Task: estimate the r2SCAN+rVV10 result for C22H36N4O12 (#2).
Answer: minimum hydrogen–oxygen bond distance d_min 1.03 Å, minimum hydrogen–nitrogen bond distance d_min 1.05 Å, minimum carbon–hydrogen bond distance d_min 1.08 Å and minimum carbon–oxygen bond distance d_min 1.22 Å

Q: What does DFT-r2SCAN give for Gd2C2Cl (#15)?
A: The shortest C–C bond length is 1.37 Å, the minimum gadolinium–carbon bond distance d_min is 2.28 Å and the minimum gadolinium–chlorine bond distance d_min is 3.00 Å.